First-principles data

Pd5 Pt3 Zn3 [No. 8] by r2SCAN -> average DOS within approximately ±0.4 eV of the Fermi level 0.791 states/eV per atom, energy of mixing ΔE_mix (reference states: Pd₈Zn₃ and Pt₈Zn₃, both in space group C2/m) -3.507 meV/atom
La6SnP2Se3 [P-1], Cl substituting for Se (site 1 of 2), 1 in 9 by HSE06 -> average DOS within approximately ±0.4 eV of the Fermi level 0.311 states/eV per atom
Al4 Co2 Cu1 Ru1 [No. 166] by HSEsol -> average DOS within approximately ±0.4 eV of the Fermi level 0.460 states/eV per atom
Ga1 Mg1 Sc1 [No. 194], neutral Ga vacancy (V_Ga), 36-atom cell by PBEsol -> average DOS within approximately ±0.4 eV of the Fermi level 0.429 states/eV per atom